At the PET-OMat-S (machine-learned potential) level, Ti3TaCoAl5 [P4mm] shows a min. optical phonon freq. at Γ (imag. as negative) of 65.99 cm⁻¹.
At the SevenNet-0 (machine-learned potential) level, SrIr3Zn2 [P6/mmm] shows a min. optical phonon freq. at Γ (imag. as negative) of -40.59 cm⁻¹.
According to r2SCAN+D3(BJ), C10H10Br2N2 [P-1] (at 4 GPa) (remark: doubtful: the cell isn't fully relaxed) has a min. optical phonon freq. at Γ (imag. as negative) of -41.31 cm⁻¹.
At the PET-OMat-S (machine-learned potential) level, NbCrW [P-4m2] shows a min. optical phonon freq. at Γ (imag. as negative) of 93.42 cm⁻¹.
According to SevenNet-l3i5 (machine-learned potential), MoCoGe [Pnma] has a min. optical phonon freq. at Γ (imag. as negative) of 85.81 cm⁻¹.
According to HSE06, TaZrSe2 [P6_3/mmc] has a min. optical phonon freq. at Γ (imag. as negative) of 11.53 cm⁻¹.
According to PET-OMAD-S (machine-learned potential), AgZrPd2 [P6_3/mmc] has a min. optical phonon freq. at Γ (imag. as negative) of 48.07 cm⁻¹.
At the MACE-MPA-0 (machine-learned potential) level, SnCd3SSe3 [I4mm] shows a min. optical phonon freq. at Γ (imag. as negative) of 21.97 cm⁻¹.
At the PET-OMat-S (machine-learned potential) level, LaCdGa [P6_3/mmc] shows a min. optical phonon freq. at Γ (imag. as negative) of -97.74 cm⁻¹.
At the HSE06 level, TiZnIn [P63/mmc] shows a min. optical phonon freq. at Γ (imag. as negative) of 49.57 cm⁻¹.
At the PBEsol level, MgPtPd2 [P4/mmm] shows a min. optical phonon freq. at Γ (imag. as negative) of 129.8 cm⁻¹.
According to rev-vdW-DF2, Li2RhGa [F-43m] (+2.4% biaxial strain in the (001) plane, other dimensions held) has a min. optical phonon freq. at Γ (imag. as negative) of 160.4 cm⁻¹.
According to PET-MAD-S 1.6 (machine-learned potential), Pd7Au [Fm-3m] has a min. optical phonon freq. at Γ (imag. as negative) of 88.50 cm⁻¹.
According to PET-OMat-S (machine-learned potential), Ba2Ni2Pd2Sb3 [I-4m2] has a min. optical phonon freq. at Γ (imag. as negative) of 48.02 cm⁻¹.
At the PBEsol level, B7N2P2As3 [Cm] shows a min. optical phonon freq. at Γ (imag. as negative) of -50.80 cm⁻¹.
At the PET-MAD-S 1.6 (machine-learned potential) level, In5BAlP7 [R3m] shows a min. optical phonon freq. at Γ (imag. as negative) of 32.80 cm⁻¹.